NaNi₂S₂ (sodium nickel sulfide) (No. 164) by DFT (r2SCAN) (remark: the magnetic order is undecided) → net magnetization 0.00 μB per atom
Gd₂Co₂In intermetallic (No. 65) by DFT (r2SCAN) → net magnetization 2.52 μB per atom
In3PS3 (Pmn21) by r2SCAN+rVV10 → net magnetization 0.00 μB per atom
BaMgPb11 (C2/m) by r2SCAN+rVV10 → net magnetization 0.00 μB per atom
Hf₄Ni₁₅Al intermetallic (No. 123) by r2SCAN+rVV10 (remark: the magnetic order is undecided) → net magnetization 0.01 μB per atom
Fe₃Rh intermetallic (No. 194) by DFT (r2SCAN) → net magnetization 2.41 μB per atom; vs experiment: Fe0.75Rh0.25 (alloy): saturation moment per atom 2.39 μB (0 K)
Hf₂MoIn intermetallic (No. 225) by r2SCAN+rVV10 → net magnetization 0.00 μB per atom
LaAsTe (No. 62) by DFT (r2SCAN) → net magnetization 0.00 μB per atom
K2AgTaTe4 (Fddd) by r2SCAN+rVV10 → net magnetization 0.00 μB per atom
Zn(NO₃)₂·2H₂O (No. 14) by r2SCAN+D4 → net magnetization 0.00 μB per atom
ordered Cu₂Cd₀.₅Zn₀.₅SnS₄ (No. 111) by r2SCAN+rVV10 → net magnetization 0.00 μB per atom
ordered InTe₀.₅Se₀.₅ (No. 160) by DFT (r2SCAN) → net magnetization 0.00 μB per atom
ZnGa2Te4 (I-42m) by r2SCAN+rVV10 → net magnetization 0.00 μB per atom
rock-salt SrSe (No. 225) by r2SCAN+rVV10 → net magnetization 0.00 μB per atom
CdInPS (No. 24) by DFT (r2SCAN) → net magnetization 0.00 μB per atom
RhSn₃ intermetallic (No. 64) by DFT (r2SCAN) → net magnetization 0.00 μB per atom